TiCo6Ge6 [P6/mmm] / rSCAN / average DOS within approximately ±0.4 eV of the Fermi level 0.617 states/eV per atom
PdNiSi [#157] / PW91 / average DOS within approximately ±0.4 eV of the Fermi level 0.227 states/eV per atom
Hf₂TiSe₆ [#12] / LDA / average DOS within approximately ±0.4 eV of the Fermi level 0.232 states/eV per atom
MnS₂ [#205] / SCAN / average DOS within approximately ±0.4 eV of the Fermi level 0.099 states/eV per atom / DOS spin polarization near EF -77.74 % / largest atomic spin magnetic moment 1.119 Bohr magnetons; vs experimental value: MnS2 (pyrite, Pa-3): ordered moment 5 μB (for Mn)